* low-density non-crystalline InGaZnO4 (mass density 5.53 g/cm³), O atom (bonded to 1 In, 1 Ga and 1 Zn; 2.50 Å from the defect) at an O vacancy holding two H (charge +2; as one H on metal and a hydroxyl; the missing O was bonded to 1 In and 2 Ga; nearest metals Ga at 1.7 Å, In at 2.2 Å, Ga at 2.5 Å, Zn at 3.0 Å and Ga at 3.5 Å): DFT (r2SCAN) (remark: not checked against measurements; a learned potential made the glass; without the cell's charged background, about 0.2 eV higher per unit of positive charge; with the core hole its sign may differ) O 1s binding energy shift without final-state effects, relative to the O average in the defect-free film 0.27 eV, O 1s binding energy shift without final-state effects, relative to the same atom in the absence of the defect 0.76 eV
* amorphous phase of In-Ga-Zn-O with 1:2:1 cation stoichiometry, O atom (bonded to 1 In, 1 Ga and 1 Zn; 1.69 Å from the defect) at interstitial H (charge -1; as a hydroxyl; nearest metals Zn at 2.3 Å, Zn at 2.4 Å, Ga at 2.5 Å, In at 2.7 Å and In at 3.0 Å): DFT (r2SCAN) (remark: not checked against measurements; a learned potential made the glass; metals trap two of the electrons, and in HSE06 such forms are almost never as stable as charge +1; without the cell's charged background, about 0.2 eV higher per unit of positive charge; with the core hole its sign may differ) O 1s binding energy shift without final-state effects, relative to the O average in the defect-free film -0.19 eV, O 1s binding energy shift without final-state effects, relative to the same atom in the absence of the defect 0.19 eV